Computed values

| crystal | space group | system | theory | remark | surface energy γ [J m-2] |
|---|---|---|---|---|---|
| La2Pd6Al | R-3m | (0001) surface, 11.6 Å film | MACE-MPA-0 (machine-learned potential) | - | 0.84 |
| Pb4Se3Te(100) slab | Imm2 | thickness t = 6.2 Å | hybrid DFT (HSE06) | doubtful: it includes the strain energy of another functional's geometry | 0.10 |
| TaCo5 | Cmmm | (100) surface, 5.3 Å film | DFT (PBEsol) | - | 3.16 |
| SrPt2GaGe | P4/nmm | (100) surface, 8.6 Å film | DFT (r2SCAN) | - | 0.93 |